DFT results

compound	space group	case	functional	remark	result
Cu3VO4	I-42m	temperature: 600, bands: hse06, doping: 21	Boltzmann transport at a constant relaxation time (r2SCAN's bands fitted to HSE06's, with spin-orbit coupling)	-	CRTA Seebeck coefficient α at a p-type doping level of 10²¹ cm⁻³ and 600 K 208 μV K⁻¹; m*_cond (p = 10²¹ cm⁻³, T = 600 K) 4.14 m₀; p-type Fermi surface complexity factor Nv*K* (10²¹ cm⁻³, 600 K) 1.4; power factor S²σ at optimal hole doping at 600 K for a relaxation time of 10 fs 29.4 μW/(cm K²); peak thermoelectric power factor (PF) for holes along the most favourable axis at 600 K with a constant relaxation time of 10 fs 29.8 μW/(cm K²); best-to-worst-axis S²σ ratio at 600 K, at the hole concentration that maximizes the best-axis S²σ 1.0
B4CN2	Imma	-	r²SCAN	-	r2SCAN electron-phonon resistivity at 300 K in the lowest-resistivity direction 3.66 micro-ohm cm; resistivity ratio of the least conductive to the most conductive direction at the r2SCAN level 55.46; phonon-limited resistivity at 77 K from the Ziman formula (r2SCAN) 0.05 micro-ohm cm; phonon-limited (1/ρ)(dρ/dT) at T = 300 K from r2SCAN 0.668 % per K; r2SCAN Drude scattering time τ at 300 K 26.0 fs; unscreened plasma frequency ωp from the r²SCAN functional 5.82 eV
MgGeAsP	I212121	-	r²SCAN	-	magnetic moment per atom 0.00 μ_B/atom
MgPo	P63mc	-	r2SCAN+rVV10	-	magnetic moment per atom 0.00 μ_B/atom
Sc4RuGa3	P4/mmm	-	r²SCAN	-	intrinsic (phonon-limited) resistivity along the easy transport direction at 300 K 20.38 micro-ohm cm
CoZn	P4/mmm	(201) surface	r²SCAN	-	vacuum work function 4.33 eV
MgNiO2	I41/amd	temperature: 300	r2SCAN+U	-	relative weight of four-phonon processes in the scattering of heat-conducting phonons at 300 K (r2SCAN+U Boltzmann transport) 6.2 %; Λ50 (r2SCAN+U phonon BTE, 300 K) 405.0 nm
Cu3MoO6	Pa-3	temperature: 300	Boltzmann equation in r2SCAN+U	without scattering by spins	average lattice thermal conductivity at 300 K from the Boltzmann transport equation with r2SCAN+U 1.55 W m-1 K-1; lattice thermal conductivity along the least conductive direction at 300 K (BTE, r2SCAN+U) 1.55 W m-1 K-1; κL,max/κL,min at 300 K from the r²SCAN+U phonon BTE 1.00
Hf7TiO16	P1	-	G0W0 with spin-orbit coupling	-	calculated VBM–CBM gap 5.32 eV
Sc3CdN	Pm-3m	-	r²SCAN	-	incompressibility 111 GPa
BeGeN2	Pmc21	temperature: 300, grain: 20	Boltzmann equation in PET-MAD, on a structure that the potential relaxed and DFT didn't	-	mean lattice thermal conductivity κL at 300 K (BTE, machine learning potential) 86.18 W m-1 K-1; lattice thermal conductivity along the most conductive direction at 300 K from the Boltzmann transport equation with a machine-learned potential 130.79 W m-1 K-1; smallest principal value of the MLIP-based BTE lattice thermal conductivity tensor at 300 K 62.92 W m-1 K-1; lattice thermal conductivity anisotropy ratio κ_max/κ_min at 300 K (BTE, machine-learned potential) 2.08; isotopically pure mean κL at 300 K (MLIP, BTE) 108.15 W m-1 K-1; mean relative phonon linewidth at 300 K (BTE, machine-learning potential) 0.25 %
Y4Ni3ZrO14	Pmna	-	r2SCAN+U	-	formation energy from the elements -2.61 eV atom⁻¹
La3Cu3Sb4	I-43d	-	r²SCAN	-	phonon thermal conductivity κph in the direction where it is highest, from the Boltzmann equation with r2SCAN at 300 K 2.65 W m-1 K-1
ZnBeO2	I-42d	temperature: 300, mass of: Be, mass: 65.4	Boltzmann equation in r2SCAN, with Be's mass set to 65.4	-	directionally averaged κL at 300 K from the r2SCAN phonon BTE with one element's mass altered 29.82 W m-1 K-1; lattice thermal conductivity along the most conductive direction at 300 K (BTE, r2SCAN, atomic mass of one element changed) 31.73 W m-1 K-1; κ_lat along the lowest-conductivity axis (T = 300 K, BTE, r²SCAN, mass of one atomic species changed) 26.00 W m-1 K-1; κ_lat anisotropy ratio (max/min) at 300 K from the r2SCAN phonon BTE with mass substitution on a single element 1.22; isotopically pure average lattice thermal conductivity at 300 K (r2SCAN, BTE, one element's mass changed) 31.11 W m-1 K-1; r²SCAN BTE mode-averaged phonon linewidth normalized by frequency at 300 K with mass substitution on one element 1.21 %
rhombohedral CdTiO3	-	-	r2SCANh	-	magnetic moment per atom 0.00 μ_B/atom
SrZnBiH	P4/nmm	(102) facet	r²SCAN	-	surface energy per unit area 0.36 J m⁻²